First-principles data

HSE06 on r2SCAN geometries gives an O atom (bonded to 3 Ga; 2.86 Å from the defect) at an O vacancy holding one H (charge -1; as H on metal; the missing O was bonded to 3 Ga; nearest metals Ga at 2.0 Å, Ga at 2.0 Å, Ga at 2.6 Å, Ga at 2.7 Å and Ga at 3.0 Å) in amorphous-phase Ga2O3 (remark: such values missed their lab check; a learned potential made the glass; metals trap two of the electrons) a ¹⁷O QCC (C_Q) of 5.36 MHz.
r2SCAN predicts that the C–C complex (CSi–CSi) in beta-silicon nitride (M_tot = 0 μ_B at q = 0, M_tot = 1 μ_B at q = -1, metastable state at q = -1) (remark: one charge is never the lowest (negative U); the pair isn't bound at some charges) has a ΔQ in the one-dimensional configuration coordinate diagram (0/-1) of 1.01 amu^½ Å and a largest shift in atomic position between the relaxed 0 and -1 charge states of 0.19 Å.
HSE06 gives a Ru atom occupying a Mg lattice site (RuMg) in CdMg3Te4 [P-43m] (alloy with ordered site occupancies) a nearest-neighbour Ru–Te distance, charge state +2 of 2.53 Å, a distance of the Ru atom from the lattice site, charge +2 of 0.02 Å, a nearest-neighbour Ru–Te distance, charge state +1 of 2.57 Å, a distance of the Ru atom from the lattice site, charge +1 of 0.13 Å, a nearest-neighbour Ru–Te distance, charge state -1 of 2.72 Å and a distance of the Ru atom from the lattice site, charge -1 of 0.00 Å.
r2SCAN + one-dimensional multiphonon theory with HSE06 coupling gives a Co atom occupying an In lattice site (CoIn) in bixbyite indium(III) oxide [Ia-3] (6-coordinate In site, mean In–O bond length 2.18 Å, spin-only moments 4 μB (charge 0) and 3 μB (charge -1)) (remark: the spin is unsure; a lower electronic state was found; the carrier changes its orbital on the way; a real capture probably passes through an excited state; one charge would lose its carrier to a band; other routes probably dominate; such values missed their lab check badly, and real capture can be far faster) a σn(T = 300 K) for direct multiphonon capture of an electron at a defect of charge 0 of 8.4e-22 cm².
r2SCAN ΔSCF on r2SCAN+rVV10 geometries gives a C atom (bonded to H and 2 C, and to Ta of the surface; C-C 1.49 Å, C-surface Ta 2.29 Å; one of 2 alike) of intact adsorbed benzene on distorted form of the adsorbate-free c-TaN(100) surface (adsorption density 0.65 nm⁻²) (remark: its lab check passed, but had no case like this; the thin slab distorts; the surface is metastable, as it has a lower form; the slab is probably too thin, so it may be 0.4 eV off) a C 1s core-level binding energy (CLBE, Fermi-level reference, aligned to one measured peak) of 284.19 eV.
r2SCAN predicts that Ir at the Σ9 (114)[1-10] symmetric tilt grain boundary in bcc Mo (substituting on the most open Mo site, one solute atom per 0.84 nm²) (remark: this method missed its lab check) has a ΔE_seg (bulk Mo substitutional reference, negative = exothermic segregation) of -0.42 eV.
r2SCAN+rVV10 gives the reaction F* + SiF3* → SiF4 (ligand's removal by a reducing agent's fragment; following SiF4 → SiF3* + F*; the grafted Si is bonded to three W of the surface) on clean W(110) (1.13 nm² surface cell) (remark: not checked against measurements) a reaction energy ΔEr to the isolated products of 1.34 eV, a ΔE(ads. products), pre-desorption reaction energy of 0.41 eV and an E_des (product) of 0.92 eV.
PW6B95-D3(BJ)//ωB97X-D3(BJ) predicts that the gas-phase insertion Pt(MeCp)(CH3)3 + SiHCl → Pt(SiHClCH3)(MeCp)(CH3)2 (remark: the same calculation in ωB97M-V missed its lab check on transition metals' reaction enthalpies) has an enthalpy change from reactants to products at 298 K of -334.0 kJ/mol.